{"formula": "bare W(110)", "case": "Mo(CO)6 adsorbed on a full inhibitor layer of trichloro(propyl)silane (bound by Si(nPr)Cl3 → SiC3H7* + 3 Cl*; 1.3 per nm²), less one molecule per cell,, 1.48 nm² cell", "xc": "r2SCAN+rVV10", "remark": "the adsorbed molecule has taken so much charge that it has all but reacted", "shortest distance from the molecule's C to the surface's W [Å]": 2.01, "shortest distance from the molecule's O to the surface's W [Å]": 2.00, "height of the precursor's Mo above the undisturbed layer's top heavy atom [Å]": -1.9, "net Bader charge of the adsorbed molecule [e]": -3.66}